First-principles data

## Mg2ZrCr [P4/nmm, No. 129]
DFT (r2SCAN) results
calculated density: 3.94 g/cc
energy relative to the most stable decomposition products: 17 meV atom⁻¹
cohesive energy (E_coh): 3.14 eV/atom
D(EF): 0.33 per eV per atom

## V2CrH6 [Immm, No. 71]
DFT (r2SCAN) results
calculated density: 4.53 g/cc
energy relative to the most stable decomposition products: -6 meV atom⁻¹
cohesive energy (E_coh): 3.19 eV/atom
D(EF): 0.30 per eV per atom